{"formula": "slab model of the tetragonal Hf₀.₅Zr₀.₅O₂ (110) surface (P42/nmc, free-standing, 6 cation layers)", "case": "hkl for a 3.6 × 3.6 × 5.2 Å cell, Hf/Zr planes alternating, 1 × (O → 2 Cl) per face per 26 Å²", "xc": "r2SCAN+rVV10", "remark": "not checked against measurements; the film left that phase as it relaxed, and what it became depends on the search", "half the slab's total excess 2D stress along the 5.06 Å lattice vector (tensile positive) [N/m]": -4.69, "excess stress per surface transverse to the 5.06 Å cell edge (positive values tensile) [N/m]": -5.32, "magnitude of the excess shear force per unit length per face along the 5.06 Å cell edge [N/m]": 0.01}
{"formula": "slab model of the orthorhombic Pca21 ZrO₂ (101) surface (free-standing, 10 cation layers)", "case": "bulk P ∥ c, clean slab, +/− faces set by P as cut", "xc": "r2SCAN+rVV10", "remark": "not checked against measurements; the film left that phase as it relaxed, and what it became depends on the search", "half the slab's total excess 2D stress along the 5.06 Å lattice vector (tensile positive) [N/m]": -3.49, "excess stress per surface transverse to the 5.06 Å cell edge (positive values tensile) [N/m]": 0.99, "magnitude of the excess shear force per unit length per face along the 5.06 Å cell edge [N/m]": 0.04}